A 2D sheet of Sc₂Sb₂SeS₂Te₃ was studied in PBEsol, where its E_mix (reference: Sc₂Sb₂Se₃Te₃ and Sc₂Sb₂S₃Te₃ sheets of the same type) equals -6.825 meV atom⁻¹. Within PBE, a 2D sheet of Sc₂Sb₂Se₂STe₃ (remark: doubtful: it includes the strain energy of another functional's geometry) is found to have an E_mix (reference: Sc₂Sb₂Se₃Te₃ and Sc₂Sb₂S₃Te₃ sheets of the same type) of -3.764 meV atom⁻¹.